Simulation summary

CsMo₃Te₃, slab cut parallel to the (101̄0) plane, about 9 Å thick, with K for the outermost Cs by PBEsol → mean NN distance 2.817 Å, thickness d from the bottommost to the topmost atom 6.058 Å, nearest-neighbor distance between a substituted site and the rest of the film 3.436 Å
ordered FeIr₂Ga₀.₅Al₀.₅ (#123), Ag_Ir center, 1 in 16 by PBEsol → electronic density of states near the Fermi level (within about 0.4 eV) 0.750 states/eV per atom, spin polarization P close to the Fermi level -62.27 %, total spin moment m_s of the cell 32.55 Bohr magnetons, max. atomic spin moment m_s 3.124 Bohr magnetons
In2CrTeO8 (Cmmm), (010) surface, 10.3 Å film by MS0 → net magnetic moment μ 0.17 μB/atom
Pd₂Au₃Cu (#12) by HSE06 → electronic density of states near the Fermi level (within about 0.4 eV) 0.269 states/eV per atom
half-Heusler VRuSb(110) surface, 12.7 Å film by HISS → E_vac − E_CBM 3.99 eV
AlNb₂C (#8) by r2SCAN+SOC (remark: doubtful: the average over energy may be far from the value at the Fermi level itself, and can even change the other way) → electronic density of states near the Fermi level (within about 0.4 eV) 0.332 states/eV per atom
Ta2WMo (F-43m), neutral W vacancy, 32-atom cell, from the pure elements by rSCAN (remark: doubtful: it includes the strain energy of another functional's geometry) → defect formation enthalpy ΔH_f 4.27 eV
paramontroseite VO₂ by HSE06 → net magnetic moment μ 0.33 μB/atom
TaPd₆Cu₅, slab cut parallel to the (010) plane, about 12 Å thick ({110} on the underlying tetragonal axes), with Ni for the outermost Cu by HSE06 (remark: doubtful) → work function φ 4.44 eV
ordered Ba₀.₅Ca₀.₅Au(110) surface (#123), 5.3 Å film by HSE06 (remark: doubtful: it includes the strain energy of another functional's geometry) → surface formation energy 0.47 J/m²
InSnSb (#156), Mg_In center, 1 in 9 by r2SCAN → electronic density of states near the Fermi level (within about 0.4 eV) 0.420 states/eV per atom
rock-salt PbSe (Fm-3m), Hf substituting for Pb, 1 in 16 by r2SCAN → unit-cell edge length a 6.153 Å, average distance from the impurity site to the 6 nearest atoms 2.736 Å, per-atom volume change ΔV/V_0 -1.219 %
ordered Sc₂LiAl₀.₅Ga₁.₅ (#38) by HSE12s → electronic density of states near the Fermi level (within about 0.4 eV) 0.580 states/eV per atom, mixing enthalpy with respect to P4/mbm Sc₂LiGa₂ and P4/mbm Sc₂LiAl₂ 0.650 meV atom⁻¹
Zn₄As₂Se (#63), Ge_As center (6-fold site), 1 in 8 by r2SCAN → ΔE_sub 1.48 eV
TiCu₃O₄ (#10) by HLE16 → max. atomic spin moment m_s 0.436 Bohr magnetons
NbFe₂In(110) surface (#225), 6.4 Å film by HISS (remark: doubtful: this k-mesh is coarse for a metal) → work function φ 4.75 eV